Calculated properties

Formula & Symmetry & Case & Functional & Remark & Result & experimental value \\
\hline
TiNbCP & P4/mmm & - & MACE-MPA-0 (machine-learned potential) & - & elastic constant C44 87.50 GPa; Poisson's ratio (Hill average) 0.269; longitudinal speed of sound in a polycrystal 7.823 km/s; transverse speed of sound in a polycrystal 4.397 km/s; elastic Debye temperature 622.3 K & - \\
perovskite KTaO3 & - & ε_biax = -1.2% in the (001) plane & DFT-r2SCAN & - & energy relative to the unstrained cell 6.494 meV/atom; mean in-plane stress, positive in tension -6.636 GPa & - \\
cubic BAs & #216 & ε_biax = +1.2% in the (110) plane & DFT (LDA) & - & energy relative to the unstrained cell 4.304 meV/atom; mean in-plane stress, positive in tension 4.257 GPa & - \\
3C-SiC & - & [111] axis strained uniaxially by +3% & DFT-r2SCAN & - & energy relative to the unstrained cell 15.56 meV/atom; uniaxial stress, positive in tension 15.78 GPa & - \\
NbMo3 & #65 & - & DFT-r2SCAN & - & computed band gap 0.0 eV & - \\
orthorhombic FeTe2 & - & - & DFT-PBE & doubtful: the gap is so narrow that the bands may be crossed or inverted & computed band gap 0.1 eV & band gap = 0.92 eV (thermal gap) \\
cubic BaF2 & #225 & under an applied pressure of 6 GPa & PET-OMAD-S+D3(BJ) (machine-learned potential) & - & mean lattice thermal conductivity at 300 K 17.24 W/(m K); mean lattice thermal conductivity at 300 K with a single isotope of each element 17.36 W/(m K) & BaF2 (Fm-3m) at ambient pressure: thermal conductivity = 0.109 W/(cm K) (single crystal, 305 K) \\
O3-NaCoO2 & R-3m & at 7.5 GPa & PET-OMAD-S (machine-learned potential) & - & volume 9 Å³/atom & - \\
half-Heusler LiZnAs & F-43m & -1% biaxial strain in the (001) plane & HSE06@PBE & - & computed band gap 1.6 eV & unstrained LiZnAs (F-43m): band gap = 1.5 eV (direct) \\
CaF2 & Fm-3m & +0.5% uniaxial strain along [001] & DFT-PBEsol & - & energy relative to the unstrained cell 0.068 meV/atom; uniaxial stress, positive in tension 0.719 GPa & - \\
rock-salt LaP & - & [001] axis strained uniaxially by +0.75% & DFT-PBEsol & - & density of states within about 0.2 eV of the Fermi level 0.110 states/eV per atom; energy relative to the unstrained cell 0.774 meV/atom; uniaxial stress, positive in tension 1.239 GPa & - \\
TaTiMo & #156 & - & optB88-vdW & doubtful & mean Fermi velocity 3.160 10⁵ m/s & - \\
rhombohedral Al4C3 & #166 & [0001] axis strained uniaxially by +0.75% & DFT-PBEsol & - & lattice constant a 3.336 Å; lattice constant c 25.17 Å; density 2.957 g/cm³; mean distance to the nearest neighbour 1.973 Å; shortest distance from Al to its first shell of neighbours 1.931 Å; longest distance from Al to its first shell of neighbours 2.182 Å & unstrained Al4C3 (D7_1, R-3m): a = 3.32, c = 24.95 Å; unstrained Al4C3 (R-3m): density = 3 g/cm³ (X-ray density, X-ray diffraction) \\
Nb3Ir & Pm-3n & on the lattice of Nb3Au & DFT-r2SCAN & - & resistivity at 300 K 29 μΩ cm & - \\
SnZn2O3 & #139 & - & DFT-PBE & - & density of states within about 0.2 eV of the Fermi level 0.122 states/eV per atom & - \\
B2NP & #115 & - & DFT-PBEsol & - & formation energy -0.4 eV/atom & - \\